Simulation summary

gas-phase reaction Rh(acnac)3 + H2 → RhH(acnac)2 + Hacnac, acnac: 4-methylamino-3-penten-2-onato | PBE0-D3(BJ) (remark: not checked against measurements; oxidative addition wasn't searched) | enthalpy of activation, ΔH‡, at T = 298 K for a single step, with separated reactants as the zero of enthalpy 177.3 kJ mol⁻¹ | S(TS) − ΣS(separated reactants) at 298 K and 1 bar, one step -99 J/(mol K)
gas-phase reaction La(NEtMe)3 + H2O → La(NEtMe)2(OH) + HNEtMe | PBE0-D3(BJ)//ωB97M-V (remark: not checked against measurements; the saddle lies below the separated products; the reactants first form a complex; the barrier from the reactants' complex may be much higher) | enthalpy of activation, ΔH‡, at T = 298 K for a single step, with separated reactants as the zero of enthalpy -81.2 kJ mol⁻¹
gas-phase reaction InEt3 + H2O → InEt2(OH) + C2H6 | CCSD(T)//PBE0-D3(BJ) (remark: not checked against measurements; the barrier from the reactants' complex may be much higher) | enthalpy of activation, ΔH‡, at T = 298 K for a single step, with separated reactants as the zero of enthalpy 37.0 kJ mol⁻¹
the gas-phase reaction Hf(NHiPr)(NMe2)3 → Hf(NH2)(NMe2)3 + propene | r²SCAN-D4//PBE0-D3(BJ) (remark: not checked against measurements) | one-step enthalpy of the transition state relative to the reactants at 298 K 274.8 kJ mol⁻¹
the gas-phase reaction AsH2(SMe) → AsH + MeSH | ωB97M-V//PBE0-D3(BJ) (remark: not checked against measurements; the products need a change of spin) | one-step enthalpy of the transition state relative to the reactants at 298 K 180.4 kJ mol⁻¹ | single-step barrier height in Gibbs free energy at 298 K and 1 bar 177 kJ mol⁻¹ | single-step barrier height in Gibbs free energy at 500 K and 1 bar 176 kJ mol⁻¹ | single-step barrier height in Gibbs free energy at 700 K and 1 bar 175 kJ mol⁻¹
the gas-phase reaction Zn(acac)2 + HF → ZnF(acac) + Hacac, acac: acetylacetonato | r²SCAN-D4//PBE0-D3(BJ) (remark: not checked against measurements; the saddle lies below the separated products; the barrier from the reactants' complex may be much higher) | enthalpy of activation, ΔH‡, at T = 298 K for a single step, with separated reactants as the zero of enthalpy -3.8 kJ mol⁻¹
gas-phase formation of SiHI2CH2CH3 and AlH(C2H5)2 from SiH2I2 and Al(C2H5)3 via ligand exchange | PW6B95-D3(BJ)//ωB97X-D3(BJ) (remark: not checked against measurements) | 298 K activation enthalpy for the singlet channel measured from the separated-reactant asymptote 37.5 kJ mol⁻¹
gas-phase reaction CoCp(CO) + Si(NH2)4 → CoH(NHSi(NH2)3)Cp(CO), second reactant: a molecular model of an amino group; surface modeled: silicon nitride | PW6B95-D3(BJ)//ωB97X-D3(BJ) (remark: not checked against measurements) | activation enthalpy ΔH‡ at 298 K for the triplet pathway from isolated reactants 132.8 kJ mol⁻¹